1. As<sub>2</sub>CaGa<sub>2</sub> (P2/m, no. 10): r2SCAN average Bader charge of Ca 1.45 e, average Bader charge of Ga 0.52 e, average Bader charge of As -1.24 e
2. AuCl<sub>4</sub>Tl (C2/c, no. 15): r2SCAN+rVV10 average Bader charge of Tl 0.79 e, average Bader charge of Au 0.84 e, average Bader charge of Cl -0.41 e
3. Mg<sub>8</sub>Zr (I4/mmm, no. 139): r2SCAN volume-normalized absorption cross section of a small nanosphere in water (400–700 nm) 8.9 μm²/μm³, volume-normalized absorption cross section of a small nanosphere in water (700–1350 nm) 3.0 μm²/μm³
4. Ir<sub>3</sub>LaO<sub>12</sub>Ra<sub>4</sub> (C2/m, no. 12), 193Ir Mössbauer spectrum: r2SCAN site-averaged isomer shift δ<sub>IS</sub> (rel. to Ir metal) -0.53 mm/s
5. GaIrU (P-62m, no. 189): r2SCAN n(U 6d) per atom summed over filled states 2.8, DOS-weighted average of E − E<sub>F</sub> over occupied U 6d states -3.13 eV, n(U 5f) per atom summed over filled states 2.9, DOS-weighted average of E − E<sub>F</sub> over occupied U 5f states -0.96 eV, n(Ir 5d) per atom summed over filled states 7.8, DOS-weighted average of E − E<sub>F</sub> over occupied Ir 5d states -3.22 eV
6. Hg<sub>2</sub>Pt (P4/mmm, no. 123): r2SCAN bare conduction-electron plasma energy E<sub>p</sub> 6.47 eV, lowest principal unscreened plasma frequency 5.57 eV, plasmonic figure of merit −ε′/ε″ at 633 nm 0.35, solar absorptance of an opaque sample 37 %, VLT (10 nm film) 42 %, width of the hyperbolic region 0.14 eV
7. Ag<sub>2</sub>Bi<sub>2</sub>La (Cmcm, no. 63): r2SCAN+rVV10 interband ε<sub>2</sub> at 0.5 eV 44, interband ε<sub>2</sub> at 0.75 eV 26, interband ε<sub>2</sub> at 1 eV 20, interband ε<sub>2</sub> at 1.25 eV 19, interband ε<sub>2</sub> at 1.5 eV 19, interband ε<sub>2</sub> at 2 eV 18
8. V4P2N (Pbam): r2SCAN heat of formation -0.99 eV/atom
9. CaAuIn4 (Cmcm): r2SCAN interband ε<sub>2</sub> at 3 eV 12, interband ε<sub>2</sub> at 5 eV 3.2
10. As<sub>2</sub>CaFeMn (I-4m2, no. 119): r2SCAN (remark: elastically unstable) density 5.14 g/cm^3
11. Br<sub>4</sub>Hg<sub>2</sub>Rb (P1, no. 1): r2SCAN+rVV10 n(Rb 4p) per atom summed over filled states 6.0, mean energy of the filled rubidium 4p states measured from the valence band edge -9.62 eV, n(Hg 5d) per atom summed over filled states 10, mean energy of the filled mercury 5d states measured from the valence band edge -5.60 eV, n(Br 4p) per atom summed over filled states 5.6, mean energy of the filled bromine 4p states measured from the valence band edge -1.50 eV
12. Ac<sub>4</sub>AlTe<sub>3</sub> (Pm-3m, no. 221): r2SCAN+rVV10 Re(ε) at 633 nm 0.67, imaginary part of the dielectric function at 633 nm 7.8
13. Mg4Sn (Imma): r2SCAN Bader volume averaged over Mg sites 14.7 Å^3, Bader volume averaged over Sn sites 53.8 Å^3
14. Y2Ni2Zn3 (C2/m): r2SCAN shear modulus μ 39.6 GPa, Young modulus 104 GPa, Poisson ratio 0.32, density 6.81 g/cm^3, K 93.2 GPa, universal elastic anisotropy (A<sub>U</sub>) 0.77
15. lithium cerium chloride (Li3CeCl7) (Cm): r2SCAN+rVV10 shifted to the HSE06 gap RI (long-wavelength limit) 1.87, high-frequency relative permittivity 3.48, refractive index at 589 nm 2.02, double refraction at long wavelengths 0.044, birefringence at a wavelength of 589 nm 0.061, photon energy at which the direct absorption coefficient reaches 1 μm⁻¹ 2.61 eV
16. BaLaAu2Sn2 (P-3m1): r2SCAN magnetic polarization J 0.039 T, spin polarization at the Fermi level -39 %